Computed values

HSE06 hybrid DFT predicts that tetragonal AgCl₂Cs has a heat of formation of -1.4 eV atom⁻¹.

r²SCAN+U predicts that cubic F₃LiMn in Pm3̄m, no. 221 has a heat of formation of -2.7 eV atom⁻¹.

r²SCAN+U gives monoclinic Fe₂Li₃O₅ in C2/m, no. 12 a heat of formation of -1.9 eV atom⁻¹.

r²SCAN+rVV10 gives monoclinic As₂Fe₂S₇Sr₈ in C2/m, no. 12 a heat of formation of -2.0 eV atom⁻¹.

r2SCAN meta-GGA predicts that Mn4As2Se in Cmcm has a heat of formation of -0.6 eV atom⁻¹.

rev-vdW-DF2 predicts that KPt2Sn2 in R-3m has a heat of formation of -0.3 eV atom⁻¹.

r²SCAN+rVV10 predicts that orthorhombic GdZn₂ in Imma, no. 74 has a heat of formation of -0.4 eV atom⁻¹.

r²SCAN+U gives orthorhombic F₅Mn₂OTl in I222, no. 23 a heat of formation of -2.4 eV atom⁻¹.

r2SCAN meta-GGA gives tetragonal Cu₂HfSi₂ in I4/mmm, no. 139 a heat of formation of -0.4 eV atom⁻¹.

r²SCAN+rVV10 gives hexagonal CoH₃O₆Te in P6₃, no. 173 a heat of formation of -1.1 eV atom⁻¹.

r2SCAN meta-GGA predicts that Na4Ca4Al7F33 in I4/mmm has a heat of formation of -3.8 eV atom⁻¹.

GGA-PBE predicts that orthorhombic Os₂TaTi in Cmmm, no. 65 has a heat of formation of -0.5 eV atom⁻¹.

r²SCAN+U predicts that tetragonal Cs₄F₁₁Fe₂Rb₃ in I4/mmm, no. 139 has a heat of formation of -2.8 eV atom⁻¹.

r2SCAN meta-GGA gives hexagonal AlNiSc in P6̄2m, no. 189 a heat of formation of -0.6 eV atom⁻¹.

r²SCAN+U predicts that orthorhombic O₄V₃ in Cmmm, no. 65 has a heat of formation of -2.3 eV atom⁻¹.

r2SCAN meta-GGA predicts that LiBCO4 in I-4 has a heat of formation of -1.9 eV atom⁻¹.